{"formula": "single Ir adatom at a B-type step on Ir(111) with 50% Si in the edge row, at every other site", "xc": "transition-state theory on RPBE with r²SCAN+rVV10's prefactor", "remark": "the same calculation in r2SCAN+rVV10 missed its lab check on barriers; the adatom is metastable, as it's lower once it enters or rearranges the surface; the added element's arrangement is assumed", "rate per path of hopping along the step's foot (25 °C) [s⁻¹]": 8.9e-10, "rate per path of hopping along the step's foot (100 °C) [s⁻¹]": 1.9e-05, "rate per path of hopping along the step's foot (250 °C) [s⁻¹]": 1.6, "rate per path of hopping along the step's foot (400 °C) [s⁻¹]": 900}
{"formula": "single Ru adatom at a square-microfacet (A-type) step on Ru(0001) with Ti occupying every third site along its edge", "xc": "transition-state theory on r²SCAN+rVV10 with PBEsol's prefactor", "remark": "this method missed its lab check on barriers; the adatom is metastable, as it's lower once it enters or rearranges the surface; the slab's magnetism may be an artefact; the added element's arrangement is assumed", "rate per path of hopping along the step's foot (25 °C) [s⁻¹]": 1.2e-08, "rate per path of hopping along the step's foot (100 °C) [s⁻¹]": 0.00016, "rate per path of hopping along the step's foot (250 °C) [s⁻¹]": 8.4, "rate per path of hopping along the step's foot (400 °C) [s⁻¹]": 3400}